Simulation summary

Formula & Space group & Case & experiment & Functional & Remark & γ$_{surf}$ [J/m^2] \\
\hline
chalcopyrite AgAlSe$_2$(110) surface & I$\bar{4}$2d, tetragonal & 6.4 Å slab & - & DFT (PBE) & - & 0.3 \\
ZrHfN$_2$(110) surface & P4/mmm, tetragonal & 11.3 Å slab & - & revPBE & doubtful: it includes the strain energy of another functional's geometry & 1.2 \\
LaFeSi(100) surface & P4/nmm, tetragonal & 10.1 Å slab & - & MACE-MPA-0 (machine-learned potential) & - & 1.2 \\
alpha-TiO(100) surface & - & 16.7 Å slab & - & DFT (PBEsol) & - & 2.3 \\
Y$_2$BiO$_2$(101) surface & I4/mmm, tetragonal & 3.7 Å slab & - & MACE-MPA-0 (machine-learned potential) & - & 0.6 \\
Ta$_2$Nb$_2$CN$_3$(11$\bar{2}$0) surface & P3m1, trigonal & 7.5 Å slab & - & PET-OMat-S (machine-learned potential) & - & 2.7 \\
W$_3$GeSi$_5$(010) surface & Cm, monoclinic & 9.1 Å slab & - & DFT (PBE) & doubtful: it includes the strain energy of another functional's geometry & 2.2 \\
CoZnTe$_2$(10$\bar{1}$0) surface & P$\bar{3}$m1, trigonal & 7.3 Å slab & - & DFT (PBEsol) & - & 0.4 \\
ZrN(10$\bar{1}$0) surface & P6$_3$/mmc, hexagonal & 8.2 Å slab & - & DFT (PBEsol) & - & 1.7 \\
GaAlNP(11$\bar{2}$0) surface & P3m1, trigonal & 5.2 Å slab & - & MS2 & doubtful: it includes the strain energy of another functional's geometry & 0.7 \\
h-BN-type MgO(10$\bar{1}$0) surface & - & 12.1 Å slab & MgO (Fm-3m): mean surface energy 1 J/m² (298 K, in vacuum or inert gas) & rigid-ion Morse (force field) & - & 1.1 \\
Ni$_2$Si(110) surface & Fm$\bar{3}$m, cubic & 5.6 Å slab & - & DFT (PBE) & - & 1.5 \\
NbAs$_2$(100) surface & C2/m, monoclinic & 12.2 Å slab & - & DFT (PBEsol) & - & 1.7 \\
Ta3CN2 & Amm2 & (010) surface, 18.5 Å film & - & PET-OMAD-S (machine-learned potential) & - & 3.2 \\
Ag$_2$CO$_3$(001) surface & P2$_1$/m, monoclinic & 4.9 Å slab & - & DFT (PBE) & doubtful: it includes the strain energy of another functional's geometry & 0.4 \\
Nb$_2$CN(11$\bar{2}$0) surface & R$\bar{3}$m, rhombohedral & 6.3 Å slab & - & DFT (PBE) & doubtful: it includes the strain energy of another functional's geometry & 2.6 \\
NiO(001) surface & Fm$\bar{3}$m, cubic & 6.3 Å slab & - & revPBE & not the ground state; doubtful: it includes the strain energy of another functional's geometry & 0.4 \\
C49 TiSi$_2$(100) surface & Cmcm, orthorhombic & 7.1 Å slab & - & RPBE & doubtful: it includes the strain energy of another functional's geometry & 1.8 \\
CoAg & P4/nmm & (110) surface, 7.7 Å film & - & DFT (PBEsol) & - & 1.6 \\
CoCu(001) surface & P2/m, monoclinic & 12.1 Å slab & - & PET-OMat-S (machine-learned potential) & - & 1.7 \\
HfTa$_2$C$_3$(10$\bar{1}$0) surface & P$\bar{3}$m1, trigonal & 8.3 Å slab & - & DFT (PBE) & - & 3.6 \\
alpha-cristobalite GeO$_2$(100) surface & - & 5.0 Å slab & - & DFT (PBE) & - & 0.5 \\
In2AlPAs2 & Cm & (010) surface, 8.4 Å film & - & PET-MAD-S 1.6 (machine-learned potential) & - & 0.7 \\
hexagonal LaCl$_3$(10$\bar{1}$0) surface & P6$_3$/m, hexagonal & 13.2 Å slab & - & PET-OMat-S (machine-learned potential) & - & 0.1 \\
GaAl3As4 & R3m & (11-20) surface, 10.0 Å film & - & DFT-LDA & - & 0.9 \\
TaNb$_2$C$_3$(010) surface & Immm, orthorhombic & 4.4 Å slab & - & DFT (PBEsol) & - & 1.9 \\
epsilon-Ag$_3$Sn(100) surface & Pmmn, orthorhombic & 4.8 Å slab & - & MACE-MPA-0 (machine-learned potential) & - & 0.6 \\
CaF$_2$(001) surface & Pnma, orthorhombic & 7.0 Å slab & CaF2 (Fm-3m): surface energy 0.45 J/m² (experimental) & DFT-LDA & doubtful: it includes the strain energy of another functional's geometry & 0.7 \\
SrMgO$_2$(001) surface & Pnma, orthorhombic & 10.8 Å slab & - & PBE+D3(BJ) & doubtful: it includes the strain energy of another functional's geometry & 1.4 \\
Ni$_2$GeSi(010) surface & P2$_1$/m, monoclinic & 3.4 Å slab & - & DFT (PBE) & - & 1.3 \\
Fe2Ni3 & C2/m & (100) surface, 3.6 Å film & - & DFT (PBEsol) & - & 2.6 \\
pyrite-type MgTe$_2$(111) surface & - & 12.3 Å slab & - & DFT (PBE) & - & 0.6 \\